Computed values

Q: What does r2SCAN meta-GGA give for Na₂TiMo₂O₉ (sodium titanium molybdenum oxide) in P3c1?
A: The crystal density is 4.24 g/cm3, the decomposition energy (negative if stable) is 70 meV/atom and the energy of cohesion is 5.49 eV per atom.

Q: What does r2SCAN meta-GGA give for α-LiSiON?
A: The effective hole mass m_h* along the direction of largest mass is 4.79 m_0, the VB1–VB2 splitting at the VBM is 0.01 eV, the minimum energy separation to the next conduction band for states near the CBM is 1.03 eV and the minimum VB1–VB2 splitting over states near the VBM is 0.00 eV.

Task: estimate the r²SCAN+rVV10 result for CsZnScS3 in Cmcm.
Answer: mean atomic volume 24.6 A^3/atom

Task: estimate the r²SCAN+rVV10, averaged at 300 K result for CaGe₃Te₄ in R3m.
Answer: direction-averaged hole mass 0.51 m_0

Q: What does r²SCAN+rVV10 give for MgBe₂Cl₆ (magnesium beryllium chloride) in P2₁/c?
A: The mean atomic volume is 20.7 A^3/atom.

Task: estimate the r2SCAN meta-GGA result for Na₂Be₃O₄ (sodium beryllium oxide) in C2.
Answer: low-frequency dielectric constant 8.0

Task: estimate the r²SCAN+rVV10 result for KRh₂Sb₂ (potassium rhodium antimonide) in I4/mmm.
Answer: E_form -0.53 eV per atom

Q: What does r2SCAN meta-GGA give for intermetallic Os₂VGa in Fm3̄m?
A: The magnetic moment per atom is 0.00 μ_B/atom.